{"formula": "Li2GaBTe4", "sg": "I-4", "xc": "optB86b-vdW", "volume [Å³ per atom]": 26.7}